## RuRhAgAl (space group F-43m), (110) surface, 8.7 Å film
r2SCAN meta-GGA results
workfunction: 4.66 eV

## CoPd (space group Pmmm), (110) face, 4.2 Å thick film
DFT (PBEsol) results
workfunction: 5.15 eV

## WGeSi (space group I4mm), (100) surface, 6.5 Å film
DFT (PBE) results
workfunction: 4.78 eV

## CuNi2I6 (space group C2/m), 2D form, 2L
DFT (PBE) results
remark: not the ground state
workfunction: 5.27 eV

## Al2InGaTeSe3, Pb at the Al position (PbAl) (next to 1 Ga and 3 Se) in a sheet, 1 out of 8
DFT-LDA results
remark: doubtful
workfunction: 5.00 eV

## CrFeAs2 (space group Pmc21), (010) face, 12.1 Å thick film
DFT (PBEsol) results
workfunction: 3.87 eV

## InGaNSb (space group R3m), (11-20) face, 9.7 Å thick film
PW91 results
workfunction: 4.23 eV

## MoRuN2 (space group P63/mmc), (11-20) face, 5.8 Å thick film
PW91 results
workfunction: 4.28 eV

## gamma-CuTi-type TiAg, (100) face, 4.3 Å thick film
r2SCAN meta-GGA results
workfunction: 3.83 eV

## hcp Cu (space group P63/mmc), (0001) surface, 4.2 Å film
DFT-LDA results
workfunction: 5.30 eV
experiment: Cu (fcc, Fm-3m): work function = 4.65 eV (polycrystal, photoelectric)

## LiCdO2 (space group R-3m), (11-20) face, 9.6 Å thick film
DFT (PBEsol) results
workfunction: 5.57 eV

## LiMnAs (space group P4/nmm), (100) surface, 3.8 Å film
DFT (PBE) results
remark: not the ground state
workfunction: 3.35 eV

## TaSnSe4 (space group P2/m), 2D form, 1-layer
DFT-LDA results
workfunction: 5.45 eV

## SrInAl2Sb (space group P3m1), (11-20) face, 9.0 Å thick film
DFT-LDA results
workfunction: 3.47 eV

## HfPtSi2 (space group Pmc21), (010) surface, 13.6 Å film
DFT-LDA results
workfunction: 3.16 eV

## Ti5VN6 (space group C2/m), (100) face, 6.3 Å thick film
DFT-LDA results
workfunction: 3.22 eV

## NaBi, (110)-oriented film, slab thickness ca. 7 Å, Miller indices {100} in the underlying cubic lattice, Pb substitution at the outermost Na positions
DFT-LDA results
workfunction: 4.26 eV

## Cr, (001)-oriented film, roughly 10 Å in thickness, outermost Cr sites occupied by Ni
DFT (PBEsol) results
workfunction: 4.95 eV

## dhcp Al, (0001) face, 7.1 Å thick film
DFT (PBE) results
workfunction: 3.85 eV
experiment: Al (Fm-3m): work function = 4.08 eV (approximate, electrode metal)

## BaCr2As2 (space group I4/mmm), (101) face, 3.8 Å thick film
DFT (PBEsol) results
remark: not the ground state; doubtful
workfunction: 3.92 eV

## CoRhAl2 (space group P4/mmm), (110) face, 4.2 Å thick film
optB88-vdW results
workfunction: 4.63 eV

## ZrTe2 (space group P-3m1), 2D form, 2L
DFT-LDA results
workfunction: 5.16 eV

## face-centered cubic Ru, (110) face, 8.0 Å thick film
optB86b-vdW results
workfunction: 4.50 eV
experiment: Ru (P63/mmc): work function = 4.66 eV

## HfNi2Si2 (space group I4/mmm), (100) face, 9.3 Å thick film
DFT (PBE) results
workfunction: 4.64 eV